First-principles data

1. Cr₂MgTe₄ in Fd3̄m, #227: r2SCAN+rVV10 mean local plus induced spin moment per Cr atom 3 μB
2. FeO₆SnSr₂ in Fm3̄m, #225: DFT (r2SCAN) mean local plus induced spin moment per Fe atom 3.98 μB
3. CMn₂Si₂Sr₂ in C2/m, #12: DFT (r2SCAN) mean local plus induced spin moment per Mn atom 2.79 μB
4. O₈OsSr₄Ti in Cmmm, #65: DFT (r2SCAN) mean local plus induced spin moment per Os atom 1.98 μB
5. Br₉Cr₂Cs₃ in P6₃/mmc, #194: r2SCAN+U+rVV10 mean local plus induced spin moment per Cr atom 3 μB
6. CrSSb in P2₁3, #198: DFT (r2SCAN) mean local plus induced spin moment per Cr atom 3 μB
7. CuScTi in P4/nmm, #129: DFT (r2SCAN) mean local plus induced spin moment per Sc atom 0.27 μB
8. As₂BFeO₆ in C2/c, #15: r2SCAN+U+rVV10 mean local plus induced spin moment per Fe atom 5 μB
9. Ni₆PbY₁₂ in Im3̄, #204: DFT (r2SCAN) mean local plus induced spin moment per Ni atom 0.30 μB
10. CrGeMoO₆ in P4₂nm, #102: r2SCAN+U mean local plus induced spin moment per Cr atom 3 μB, mean local plus induced spin moment per Mo atom 1 μB
11. Al₁₂Eu₃Rh₄ in P6₃/mmc, #194: r2SCAN+U mean local plus induced spin moment per Eu atom 7.3 μB
12. CsIrCl6 in R-3m: DFT (r2SCAN) mean local plus induced spin moment per Ir atom 1.98 μB
13. Gd2O2Te in I4/mmm: DFT (r2SCAN) mean local plus induced spin moment per Gd atom 7 μB
14. Sr3MgRu2O9 in P-3m1: DFT (r2SCAN) mean local plus induced spin moment per Ru atom 2.66 μB
15. GaRhTi₂ in P4/mmm, #123: DFT (r2SCAN) mean local plus induced spin moment per Ti atom 0.69 μB
16. Co₄P₂Sc in P4₂/mnm, #136: DFT (r2SCAN) (remark: With all its spins parallel, the crystal lies 17 meV per spin above this order in r2SCAN, which is far less than in the model. So its spins don't follow the model, and none of these values can be relied on) mean local plus induced spin moment per Co atom 0.97 μB
17. C₄H₆MnO₆ in P2₁2₁2₁, #19: r2SCAN+U+rVV10 mean local plus induced spin moment per Mn atom 5 μB
18. Nb₃O₂₄P₆V in P1, #1: r2SCAN+U mean local plus induced spin moment per V atom 2 μB
19. V(PO4)F in C2/c: r2SCAN+U mean local plus induced spin moment per V atom 1 μB
20. Ba₂MnO₈P₂ in P2₁/c, #14: r2SCAN+U mean local plus induced spin moment per Mn atom 5 μB
21. Ba3Cr2SbO9 in Ama2: r2SCAN+U mean local plus induced spin moment per Cr atom 2.5 μB
22. NbO₄Zr in I4₁md, #109: DFT (r2SCAN) mean local plus induced spin moment per Nb atom 1 μB
23. Ca₂MnS₃ in Pnma, #62: DFT (r2SCAN) mean local plus induced spin moment per Mn atom 4.88 μB
24. Zn2TiWO6 in R3: r2SCAN+U mean local plus induced spin moment per W atom 2 μB
25. CaAuF4 in I4/mcm: DFT (r2SCAN) mean local plus induced spin moment per Au atom 1 μB
26. Mg2V3O8 in P63mc: r2SCAN+U mean local plus induced spin moment per V atom 1 μB
27. double perovskite Ca₂LaO₆Ru: DFT (r2SCAN) mean local plus induced spin moment per Ru atom 3 μB
28. Ba₃Cr₂H₁₂ in P3̄m1, #164: DFT (r2SCAN) mean local plus induced spin moment per Cr atom 3 μB
29. AgHf(BO3)2 in C2/c: DFT (r2SCAN) mean local plus induced spin moment per Ag atom 1 μB
30. CrNi5 in P-62m: DFT (r2SCAN) mean local plus induced spin moment per Cr atom 5.52 μB
31. Na2Mn2O3 in P43212: DFT (r2SCAN) mean local plus induced spin moment per Mn atom 4.83 μB
32. ScGa in Cmmm: DFT (r2SCAN) mean local plus induced spin moment per Sc atom 0.29 μB